- wurtzite MgO, -0.8% uniaxial strain along [1-100]: rigid-ion Morse (force field) lowest optical phonon frequency at Γ (imaginary shown as negative) 155.1 cm^-1
- VGaMg2P4 (I-4), +2% biaxial strain in the (100) plane: PBEsol lowest optical phonon frequency at Γ (imaginary shown as negative) 80.89 cm^-1
- Ni4Lu3YSb4 (P-43m): r2SCAN (remark: doubtful) lowest optical phonon frequency at Γ (imaginary shown as negative) 84.82 cm^-1
- BiNbLi2O6 (R-3), -3% biaxial strain in the (11-20) plane: PBEsol lowest optical phonon frequency at Γ (imaginary shown as negative) 77.05 cm^-1
- hcp Ag (P63/mmc): PET-MAD-S 1.6 (machine-learned potential) lowest optical phonon frequency at Γ (imaginary shown as negative) 66.91 cm^-1
- NbIn7 (Im-3m): MACE-MPA-0 (machine-learned potential) lowest optical phonon frequency at Γ (imaginary shown as negative) -43.88 cm^-1
- anti-NiAs-type NbN, +2% uniaxial strain along [0001]: MACE-MPA-0 (machine-learned potential) lowest optical phonon frequency at Γ (imaginary shown as negative) 180.4 cm^-1
- ZnCdSSe (P3m1): PBE lowest optical phonon frequency at Γ (imaginary shown as negative) 29.59 cm^-1